With r2SCAN+rVV10, we obtain for the Ta-terminated TaN(10−11) (tungsten carbide type)–Ni(111) interface an interfacial work of separation of 4.69 J/m², a min(W_sep, 2γ_metal) of 4.69 J/m², a wetting angle θ of 26 deg and an interfacial separation of 2.14 Å. With r2SCAN+rVV10, we obtain for a film of CdSb-type ZnAs(001) on rhombohedral KTbS₂(0001) an interfacial work of separation of 0.22 J/m², a smallest cross-interface atomic separation of 3.35 Å and an interface dipole barrier of 1.69 eV. Calculations on bilayer ZnPS3 with r2SCAN+rVV10 (remark: this method failed a lab check: work of separation) yield a work of adhesion of 0.256 J/m². With r2SCAN+rVV10, we obtain for a film of α-BaCu₂S₂(100) on monoclinic As₂Te₃(100) an interfacial work of separation of 0.84 J/m², a smallest cross-interface atomic separation of 2.64 Å and an interface dipole barrier of 0.44 eV. With r2SCAN+rVV10, we obtain for the B-terminated aluminium diboride-structured VB₂(0001)–Al(001) interface an interfacial work of separation of 3.16 J/m², a min(W_sep, 2γ_metal) of 2.39 J/m², a wetting angle θ of 0 deg and an interfacial separation of 1.87 Å. With r2SCAN+rVV10, we obtain for I4/mmm Dy2O2Te(101) on R-3m YOF(0001) an interfacial work of separation of 0.62 J/m², a smallest cross-interface atomic separation of 2.34 Å and an interface dipole barrier of -0.03 eV. With r2SCAN+rVV10, we obtain for the rhombohedral oxyfluoride-structured YOF(0001)–Pb(001) interface (remark: this method failed a lab check: a work of adhesion's change between two substrates) an interfacial work of separation of 0.30 J/m², a min(W_sep, 2γ_metal) of 0.30 J/m² and a wetting angle θ of 111 deg. Calculations on a film of CsCl-type NdZn(100) on NiAs-type RhTe(10-10) with r2SCAN+rVV10 yield an interfacial work of separation of 2.39 J/m², a smallest cross-interface atomic separation of 2.65 Å and a Φ(NdZn) − Φ(RhTe) of -1.82 eV. Calculations on a film of tetragonal Ba₂ZrO₄(001) on tetragonal Ca₂ZnN₂(001) with r2SCAN+rVV10 yield an interfacial work of separation of 0.64 J/m², a smallest cross-interface atomic separation of 2.39 Å and an interface dipole barrier of -0.65 eV. With r2SCAN+rVV10, we obtain for a film of hexagonal Ru(10-11) on pyroxene-type BiGaO₃(010) (remark: this method failed a lab check: work of separation) an interfacial work of separation of 0.94 J/m². With r2SCAN+rVV10, we obtain for a film of rutile CoF₂(100) on orthorhombic AlTaO₄(010) an interfacial work of separation of 1.68 J/m², a smallest cross-interface atomic separation of 1.78 Å and an interface dipole barrier of 0.47 eV. With r2SCAN+rVV10, we obtain for I4/mcm Ir3Si(001) on P4/nmm SrTiN2(001) (remark: this method failed a lab check: work of separation) an interfacial work of separation of 2.19 J/m². Calculations on Fd-3m YPt2(110) on Fd-3m LuRh2(110) with r2SCAN+rVV10 yield an interfacial work of separation of 4.37 J/m², a smallest cross-interface atomic separation of 2.64 Å and a Φ(YPt₂) − Φ(LuRh₂) of -1.22 eV. With r2SCAN+rVV10, we obtain for a film of cubic RuAl(100) on cubic SnTe(100) (remark: this method failed a lab check: work of separation) an interfacial work of separation of 3.38 J/m². With r2SCAN+rVV10, we obtain for a film of hexagonal YCuO₂(11-20) on trigonal HfS₂(0001) an interfacial work of separation of 0.54 J/m², a smallest cross-interface atomic separation of 2.55 Å and an interface dipole barrier of -0.86 eV. Calculations on a film of η′-Cu₆Sn₅(001) on orthorhombic SiS₂(110) with r2SCAN+rVV10 (remark: this method failed a lab check: work of separation) yield an interfacial work of separation of 0.26 J/m². With r2SCAN+rVV10, we obtain for the orthorhombic perovskite-structured SrSnO₃(001)–Fe(110) interface (remark: the interface didn't stay intact; this method failed a lab check: a work of adhesion's change between two substrates) an interfacial work of separation of 2.66 J/m², a min(W_sep, 2γ_metal) of 2.66 J/m² and a wetting angle θ of 94 deg. Calculations on the scheelite-structured SrMoO₄(001)–Ir(111) interface with r2SCAN+rVV10 (remark: this method failed a lab check: a work of adhesion's change between two substrates) yield an interfacial work of separation of 0.78 J/m², a min(W_sep, 2γ_metal) of 0.78 J/m² and a wetting angle θ of 137 deg. With r2SCAN+rVV10, we obtain for a film of tetragonal MnIr(101) on zircon-type NbBO₄(110) (remark: this method failed a lab check: work of separation) an interfacial work of separation of 1.67 J/m². With r2SCAN+rVV10, we obtain for a film of HfO₂(011) (Pbca) on rhombohedral CaCO₃(10-11) an interfacial work of separation of 1.57 J/m², a smallest cross-interface atomic separation of 2.22 Å and an interface dipole barrier of 0.41 eV. Calculations on the CrB-structured YSi(010)–Al₃Sc(111) interface with r2SCAN+rVV10 yield an interfacial work of separation of 1.85 J/m², a min(W_sep, 2γ_metal) of 1.85 J/m², a wetting angle θ of 76 deg and an interfacial separation of 2.60 Å. With r2SCAN+rVV10, we obtain for a film of cubic ScSe(100) on tetragonal HfH₂(101) an interfacial work of separation of 1.11 J/m², a smallest cross-interface atomic separation of 2.25 Å and a Φ(ScSe) − Φ(HfH₂) of -0.74 eV. With r2SCAN+rVV10, we obtain for a film of columbite CaNb₂O₆(110) on tetragonal CaHCl(001) an interfacial work of separation of 0.50 J/m², a smallest cross-interface atomic separation of 2.37 Å and an interface dipole barrier of 0.05 eV. Calculations on the tungsten carbide-structured MoC(10−11)–TiN(001) interface with r2SCAN+rVV10 yield an interfacial work of separation of 2.31 J/m², a min(W_sep, 2γ_metal) of 2.31 J/m², a wetting angle θ of 73 deg and an interfacial separation of 2.20 Å.